Calculated properties

* Hg2Se4TeZn3(0 1 0) surface [R3m], 8.4 Å thick film: rev-vdW-DF2 ionization potential 5.52 eV
* AgMg6Pt5, film with its surfaces parallel to the (001) planes, film thickness ca. 14 Å, Miller indices {101} referred to the underlying tetragonal lattice: optB88-vdW work function 4.39 eV
* Al2Ga3Y [P-3m1]: HSE06 density of states within about 0.2 eV of the Fermi level 0.173 states/eV per atom
* C2Mg(1 0 0) surface [P42/mnm], 15.7 Å thick film: rev-vdW-DF2 (remark: doubtful: it includes the strain energy of another functional's geometry) surface energy 1.27 J/m²
* CSi3Sn2(0 1 0) surface [Cm], 3.8 Å thick film: r2SCAN electron affinity 4.09 eV
* Ga4Ni3Y2Zn [P-4m2]: PBEsol+DMFT largest lasting moment of a d shell in the paramagnet 0.106 μB, largest instantaneous moment of a d shell 1.013 μB
* F5SrTi [C2/c], Zr_{Ti} defect, 1/4 substitution: HSE06 calculated widest gap near the Fermi level 4.373 eV, net spin moment of the cell 4 μB, largest spin moment on one atom 1.112 μB
* AlInScY [F-43m], V_{Sc}^{0} defect, cell size N_atoms = 32: r2SCAN mean outward shift of the defect site's first shell of neighbours -0.042 Å, largest shift of a host atom 0.072 Å
* MoRh2 [Pnma], (001) surface, 12.3 Å film: HSE06 calculated band gap 0.00 eV [measured: bulk MoRh2 (ε, hexagonal, P63/mmc): band gap 0 eV (a metal, no gap)]
* Al3RhTa2 [P63/mmc], vanadium on the Ta site, 1/12 substitution: r2SCAN lattice constant a 5.141 Å, lattice constant c 7.933 Å, mean distance from the doped site to its 16 nearest neighbours 2.980 Å, change in volume per atom -0.510 %
* Mn2NiO8 [P-3], free-standing 2D crystal, 3 ML: HSE06 net moment 0.18 μB per atom
* Cu2ZnGaTe4 [I-42m]: r2SCAN density of states within about 0.4 eV of the Fermi level 0.439 states/eV per atom
* GeMn6V5 [Cmmm]: r2SCAN+rVV10 (remark: doubtful) density of states within about 0.4 eV of the Fermi level 0.467 states/eV per atom, spin polarisation near the Fermi level 25.29 %, largest spin moment on one atom 2.973 μB
* AlFe2Mn [I4/mmm]: ωB97X calculated widest gap near the Fermi level 4.158 eV, calculated gap between filled and empty levels 4.158 eV, largest spin moment on one atom 2.971 μB
* ordered In0.875Ga0.125S [Cm]: rev-vdW-DF2 density 4.542 g/cm³, mean distance to the nearest neighbour 2.505 Å, lattice constant a 32.73 Å, lattice constant b 3.855 Å, lattice constant c 6.688 Å, β of the conventional cell 101.8 °
* AgCoF4(0 1 0) surface [Cmmm], 10.9 Å thick film: PBEsol (remark: not the ground state) work function 6.81 eV